DFT results

r2SCAN+D3(BJ) run on MoSTe (R3m), -2.4% (0001) biaxial strain, out-of-plane dimension fixed finished: strain energy Es = 18.36 meV/atom, ⟨σ∥⟩ (tension positive) = -5.875 GPa